DFT results

Crystal; Space group; Case; Functional; Result; experimental value
rhombohedral NbAgO3; R3c; -; DFT (r2SCAN); electron effective mass 1.30 m_0; -
tetragonal ZnIr4Rh5; P4/mmm; 193Ir Mössbauer spectrum; DFT (r2SCAN); average Mössbauer isomer shift (IS) referenced to iridium metal 0.47 mm/s; -
tetragonal GaLaO3; P4/mbm; -; hybrid DFT (HSE06); theoretical electronic band gap 4.72 eV; GaLaO3 (orthorhombic perovskite, Pnma): band gap = 4.4 eV
monoclinic IrCoHf2Sb2; Pm; -; DFT (r2SCAN); enthalpy of formation -0.85 eV atom⁻¹; -